| crystal | symmetry | case | theory | remark | result |
|---|---|---|---|---|---|
| wurtzite ZnO with Li on 8.33% of the cation sites and compensating vacancies on 4.17% of the O sites | - | stress-free, one quasi-random Zn44Li4O46 cell, uniform polarization reversal through the layered hexagonal structure | r2SCAN | the same calculation in r2SCAN+rVV10 missed its lab check; real films switch at far lower fields | intrinsic coercive field from the path's steepest slope (forward) 17.0 MV/cm; intrinsic coercive field from the path's steepest slope (backward) 16.0 MV/cm |
| amorphous Al<sub>2</sub>O<sub>3</sub>/amorphous InGa<sub>3</sub>Zn<sub>2</sub>O<sub>8</sub> heterostructure | - | Al atom (bonded to 4 O at 1.74 to 1.83 Å; 2.7 Å from the defect's centre; 2.7 Å into the amorphous Al2O3 from the interface) at an O vacancy with added 2 H (charge +4; 0.4 Å into the amorphous Al2O3 from the interface) in a stack | r2SCAN ΔSCF on HSE06 geometries | atoms' shifts narrowly missed their lab check; one small model of the interface; includes a wider rearrangement of the stack; an unsure alignment; the passivant doesn't stay bonded at the defect; the frozen core made Al's shifts 12% off in test molecules | core-level Al 2p binding-energy shift (relative to the mean line inside the amorphous Al2O3 without the defect) 1.39 eV |
| substitutional Pd at the Ni site 0.2 Å below the Al/Ni-terminated NiAl(110) surface | - | - | rev-vdW-DF2 | - | height of Pd above the clean surface's top atoms -0.04 Å; displacement of Pd from the lattice site 0.16 Å; distance from Pd to the nearest Al 2.54 Å; distance from Pd to the nearest Ni 2.91 Å; Bader charge of Pd -1.81 e; largest displacement of a host atom 0.08 Å |
| the Si adatom on Si-terminated C49 ZrSi2(130) | - | ideal cut, lowest-energy termination | r2SCAN | not checked against measurements; this ideal face wouldn't be stable in equilibrium | effective formation energy (against the bulk, stoichiometric crystal at 300 °C) -0.46 eV |
| zircon-type ZrSiO<sub>4</sub> | - | P<sub>O</sub>, each chemical potential set to the energy per atom of the pure element | rev-vdW-DF2 with HSE06 band edges | not checked against measurements | formation energy with Fermi level in mid gap 8.49 eV; most stable charge with Fermi level in mid gap 1 e |
| amorphous SiO2 with 4.1 OH per nm² | - | etch step (*O)3Si(OH) + HCl(g) + H2O(g) → (*O)3SiCl + H2O(g) + H2O(g) (HCl replacing OH, with H2O as the proton's relay), at a site where one Si atom starts bonded to O at 1.59, O at 1.61, O at 1.64, O at 1.65 Å, 1.45 nm² cell | transition-state theory on HSE06-D3(BJ)//r2SCAN+rVV10 | r2SCAN+rVV10 missed its lab check on barriers; a higher saddle may lie on the way; one patch of a glass that a learned potential made; one site of one small amorphous model; the products lie above the transition state; the saddle covers only a later part of the step; the surface is metastable, as it has a lower form | log10 of the rate constant of crossing the barrier in s⁻¹ (from the adsorbed state, 25 °C) -9.3; log10 of the rate constant of crossing the barrier in s⁻¹ (from the adsorbed state, 250 °C) -0.1; log10 of the rate constant of crossing the barrier in s⁻¹ (from the adsorbed state, 600 °C) 4.7 |
| clean Si-Co-Si trilayer-terminated CoSi<sub>2</sub>(111) | - | surface Co atom (bonded to 7 Si, and to Al of the adsorbate; 0.5 Å below the adsorbate-free surface's top heavy atom) beside reacted AlMeCl2 (split into AlCl2 (on Co) and CH3 (on Si)), adsorbed at a surface density of 0.91 × 10¹⁴ per cm² | RPBE ΔSCF on r2SCAN+rVV10 geometries | its lab check passed, but had no case like this; other products may be lower | core-level Co 2p3/2 binding-energy shift (relative to the substrate's own line) -0.07 eV |
| reaction Sc(N(CH3)2)3* → Sc(N(CH3)2)2* + N(CH3)2* on Al/Sc-terminated Al3Sc(111) precovered with 3.4 N(CH3)2 per nm² | - | 2.03 nm² surface supercell | harmonic transition-state theory on RPBE//rev-vdW-DF2 | the layer rearranges into a higher form than its reference, and a lower one may exist; an adsorbed state may be short-lived; may be too fast, as any rise to the separated fragments isn't counted; the reactant is unbound in this method, so this means little | log10 of the forward rate constant in s⁻¹ (200 °C) 6.9; log10 of the forward rate constant in s⁻¹ (300 °C) 8.0; log10 of the forward rate constant in s⁻¹ (400 °C) 8.7 |
| non-crystalline Ga-Zn oxide of metal composition Ga:Zn = 1:2 | - | Zn atom (neighbours O at 1.92, 2.01 and 2.02 Å; H at 1.60 Å; nearest metal Zn at 2.80 Å; 1.6 Å from the defect) at interstitial H (charge -1; as H on metal; nearest metals Zn at 1.6 Å, Zn at 1.7 Å, Ga at 2.7 Å, Zn at 3.0 Å and Ga at 3.5 Å) | HSE06 ΔSCF on r2SCAN geometries | not checked against measurements; a learned potential made the glass; usually not the lowest form at this charge; includes a lasting rearrangement of the glass; without the cell's charged background, about 0.2 eV higher per unit of positive charge | core-level Zn 2p binding-energy shift (relative to its element's mean in the defect-free film) 0.19 eV |
| amorphous ZrO<sub>2</sub> with one added Mo atom | - | in charge state +2, E<sub>F</sub> = (E<sub>VBM</sub> + E<sub>CBM</sub>)/2, averaged over the most favourable site per cell | r2SCAN+rVV10 on r2SCAN geometries | not checked against measurements; a learned potential made the glass; charge or spin leaves the guest in some cells | solution energy (against bulk Mo) 0.45 eV; solution energy (against a free Mo atom) -5.53 eV |
| reaction Mo(N(CH3)2)2N* → Mo(N(CH3)2)2* + N* on Mo/N-terminated β-Mo2N(001) | - | - | harmonic transition-state theory on RPBE//rev-vdW-DF2 | - | log10 of the forward rate constant in s⁻¹ (200 °C) -2.3; log10 of the forward rate constant in s⁻¹ (300 °C) 0.5; log10 of the forward rate constant in s⁻¹ (400 °C) 2.4; log10 of the backward rate constant in s⁻¹ (300 °C, per site at unit coverages) 2.8 |
| initially bare 4H-SiC(11-20), after adsorbing 3.7 HCl per nm² | - | 1.07 nm² cell | RPBE//r2SCAN+rVV10 | r2SCAN+rVV10 missed its lab check on level shifts | shift of the vacuum level from the unmodified surface (against the potential deep in the slab) 0.29 eV |
| first intermediate in the aqueous cleavage of the Si-Si bond of Si(SiH<sub>3</sub>)(OH)<sub>2</sub>-SiH<sub>3</sub> (a cluster model of silicon) by OH⁻ | - | 6 further explicit waters, etchant at 1 mol/L, associative path; at this point: adduct | B3LYP-D4/C-PCM | - | Si-Si distance (bond to the leaving group) 2.384 Å |
| triclinic ordered GeSe<sub>0.75</sub>S<sub>0.25</sub> | No. 2 | Co<sub>Ge</sub>, ordered alloy, 2i site coordinated by 1 S and 2 Se, mean distance 2.53 Å | r2SCAN+rVV10 | this charge state isn't settled | distance from the Co atom to its nearest neighbour, S (charge -3) 2.41 Å; displacement of the Co atom from the lattice site (charge -3) 0.88 Å |
| AlAs (F-43m) with Cd replacing 3.12% of the Al atoms (6.8×10²⁰ cm⁻³) | - | periodic dopants in the neutral charge state, lattice vectors of the r2SCAN-relaxed undoped host, spin-orbit effects omitted | LAK on r2SCAN geometries | the same calculation in HSE06 missed its lab check | optical effective mass (undoped host with as many holes in rigid bands) 0.568 m_e; unscreened plasma energy (undoped host with as many holes in rigid bands) 1.29 eV |
| a-In–Ga–Zn–O with cation ratio In:Ga:Zn = 1:2:1 | - | Ga atom (bonded to 4 O; 3.23 Å from the defect) at an O vacancy holding one H (charge +1; as H on metal; the missing O was bonded to 1 In, 1 Ga and 1 Zn; nearest metals Zn at 2.0 Å, Ga at 2.0 Å, In at 2.9 Å, Ga at 3.1 Å and Ga at 3.2 Å) | r2SCAN | such values missed their lab check; a learned potential made the glass | quadrupole coupling C_Q of ⁷¹Ga 14.0 MHz; field-gradient asymmetry η 0.82 |
| zinc-blende ZnS | F-43m | interstitial Pt | r2SCAN with HSE06 band edges | a lower state may be missing | zero phonon line (electron capture at charge +1) 2.51 eV; relaxation energy (electron capture at charge +1) 0.31 eV; mean phonon energy (electron capture at charge +1) 34 meV; lower bound on the Huang Rhys factor (electron capture at charge +1) 9.1; classical barrier to nonradiative capture (electron capture at charge +1) 3.88 eV; emission width at 300 K (electron capture at charge +1) 0.32 eV |
| β-Ga<sub>2</sub>O<sub>3</sub>, clean (010) surface | - | ordered monolayer of the alcohol C8H18O (R-OH → RO* + H*, R = octyl, H* on a surface anion), packing density 4.37 molecules/nm², 3 per supercell | optB88-vdW on rev-vdW-DF2 geometries | not checked against measurements; the uncoated surface has a lower, rebuilt form | reaction energy per molecule (from the uncoated surface and the gas, negative if favourable) -2.69 eV |
| amorphous In-Zn oxide (In:Zn = 1:2) | - | O atom (neighbours Zn at 1.95 Å (which has 4 O), In at 2.09 Å (6 O), Zn at 2.18 Å (5 O), In at 2.19 Å (5 O)), defect-free, quenched sample 4 | HSE06 ΔSCF on r2SCAN geometries | not checked against measurements; a learned potential made the glass | core-level O 1s binding-energy shift (relative to its element's mean in the defect-free film) -0.47 eV |
| wurtzite gallium nitride | - | Cd<sub>Ga</sub>-Ge<sub>Ga</sub> associate, charge +1, spin 1/2, about C1 symmetry, nucleus: Ga with 4 N at 1.92 to 1.97 Å, 1.94 Å from the atom with the most spin | PBEsol on HSE06 geometries | the isotropic part lacks core polarization | isotropic ⁶⁹Ga hyperfine coupling a -45.3 MHz; axial ⁶⁹Ga hyperfine coupling b (A∥ = a + 2b) 1.60 MHz |
| non-crystalline In-Ga oxide of metal composition In:Ga = 2:1 | - | Ga atom (with a share of the trapped electrons; neighbours O at 1.86, 1.91 and 1.98 Å; nearest metal In at 2.62 Å; 2.75 Å from the defect) at an O vacancy holding one H (charge -1; as H on metal; the missing O was bonded to 2 In and 1 Ga; nearest metals In at 1.9 Å, In at 2.0 Å, Ga at 2.8 Å, In at 3.4 Å and In at 3.4 Å) | LAK on r2SCAN geometries | such values missed their lab check; a learned potential made the glass; it may ionize in a larger cell; metals trap two of the electrons, and in HSE06 such forms are almost never as stable as charge +1; includes a lasting rearrangement of the glass | quadrupole coupling C_Q of ⁷¹Ga 31.1 MHz; field-gradient asymmetry η 0.65 |
| amorphous Ta3N5 | - | one N2 molecule, at one cell's lowest site, centred 2.54 Å from the nearest atom of the undisturbed glass, closest contact N to Ta 2.33 Å | r2SCAN+rVV10 | not checked against measurements; a learned potential made the glass; bonds of the glass change; for the intact gas, which may also react with the glass | solution energy (from the free gas, negative if bound) 0.89 eV; zero-point correction to the solution energy 0.08 eV |
| polar α-In<sub>2</sub>Se<sub>3</sub>-type monolayer In<sub>2</sub>Te<sub>3</sub> covered with a monolayer of HfSe<sub>2</sub> | - | 2×2 top layer, 30° interlayer rotation, √3×√3 polar bottom layer strained to fit, its intrinsic dipole pointing away from HfSe<sub>2</sub> above its sixfold side | r2SCAN+rVV10 | not checked against measurements | calculated band gap 0.88 eV |
| amorphous In-Ga-Zn oxide (In:Ga:Zn = 5:1:3) | - | O atom (bonded to 1 Ga and 3 Zn; 2.02 Å from the defect) at an O vacancy (charge +2; the missing O was bonded to 2 In and 2 Zn; nearest metals Zn at 1.8 Å, Zn at 2.0 Å, In at 2.4 Å, In at 2.4 Å and Ga at 3.1 Å) | r2SCAN | such values missed their lab check; a learned potential made the glass; includes a lasting rearrangement of the glass | quadrupole coupling C_Q of ¹⁷O -2.70 MHz; field-gradient asymmetry η 0.59 |
| rutile germanium dioxide | - | interstitial Ca diffusion, path: the lowest for long-range travel along one line, charge +2 | HSE06 | a rival form or path lies close; not checked against measurements | migration volume (positive if pressure raises the barrier) 2.8 Å³; slope of the migration barrier with tensile biaxial strain in the (001) plane -307 meV/%; slope of the migration barrier with tensile strain under uniaxial stress along [100] (minimum over orientations) -136 meV/%; slope of the migration barrier with tensile strain under uniaxial stress along [100] (maximum over orientations) -33 meV/% |
| CH<sub>2</sub> adsorbate on Rh(111) with a preadsorbed Me-amd density of 2.5 nm⁻² | - | 1.57 nm² cell, Me-amd: N,N'-dimethylacetamidinate | rev-vdW-DF2 | - | shortest bond from adsorbate C to surface Rh 2.02 Å; shortest bond from adsorbate H to surface Rh 1.87 Å; longest C-H bond length within the adsorbate 1.18 Å |
| phosphorus substituted on an Si site at the coincidence interface of tetragonal MoSi<sub>2</sub>(110) with O-terminated low (α) quartz SiO<sub>2</sub>(0001) | - | most compressed Si site substituted (one solute per 1.59 nm²), 9:7 commensurate cells, misorientation 19°, SiO<sub>2</sub> strains 4.4% and 4% | r2SCAN | not checked against measurements; an idealized interface, with no sites tried inside the SiO2; the partner has distorted | segregation energy from a substitutional site in bulk MoSi2 (negative if bound) 1.12 eV |
| bixbyite yttrium oxide | - | Si<sub>Y</sub>, Y site with O coordination number 6 and average bond distance 2.28 Å, supercell moment 0 μB for charge -1, 1 μB for charge -2, metastable atomic arrangement for charge -2 | HISS + one-dimensional multiphonon theory with HSE06 coupling | it has rearranged away from the named sites; from an extrapolated curve; such values missed their lab check badly, and real capture can be far faster | direct multiphonon capture cross-section at 300 K (electron capture at charge -1) 5.4e-20 cm² |
| non-crystalline In-Ga oxide of metal composition In:Ga = 1:2 | - | O atom (bonded to 3 Ga; 3.17 Å from the defect) at an O vacancy (charge +2; the missing O was bonded to 3 Ga; nearest metals Ga at 1.9 Å, Ga at 2.2 Å, Ga at 2.6 Å, In at 2.8 Å and Ga at 3.1 Å) | LAK on r2SCAN geometries | such values missed their lab check; a learned potential made the glass; includes a lasting rearrangement of the glass | quadrupole coupling C_Q of ¹⁷O 4.53 MHz |
| non-crystalline In-Zn oxide of metal composition In:Zn = 5:1 | - | O atom (bonded to 4 In at 2.08 to 2.50 Å), undefected host, quenched structure no. 6 | r2SCAN with semicore states | such values missed their lab check; a learned potential made the glass | quadrupole coupling C_Q of ¹⁷O 3.48 MHz |
| β-Si3N4(10-10) with 4.5 NH2 and 4.5 NH per nm² | - | etch step (*N)2Si(OH)2 + H2O(g) + H2O(g) → (*N)Si(OH)3 + *NH + H2O(g) (H2O breaking the Si-N back bond, with a second H2O as the proton's relay; once the site has reacted with 1 H2O), 1.32 nm² cell | r2SCAN+rVV10 | - | highest occupied level of the slab (after the step, with any gaseous product gone, relative to vacuum) -4.95 eV; lowest unoccupied level of the slab (after the step, with any gaseous product gone, relative to vacuum) -0.77 eV; change in the cell's outward dipole (after the step, with any gaseous product gone, from the surface before the step) 0.17 e Å |
| In-N bond breaking by HCl(aq) in InN modeled as an In(OH)F(H<sub>2</sub>O)-NHIn(OH)<sub>2</sub>(H<sub>2</sub>O) cluster | - | extra explicit H2O: 3, etchant: 1 mol/L, preassociated, pathway: metal binds incoming ligand first | r2SCAN-D4/SMD//B3LYP-D4 | this method missed its lab check; the metal has fewer neighbors than in many solids, so may react far more easily than its film; the metal may hold too few waters; ωB97M-V's barriers on metals are below measured ones; forms with a further bridge, which can be much lower, were left out | Gibbs energy barrier at 25 °C (largest rise from the reactants or any minimum reached first) 59.0 kJ/mol; log10 of the Eyring rate per bond in s⁻¹ (25 °C, 1 mol/L of preassociated etchant) 2.5 |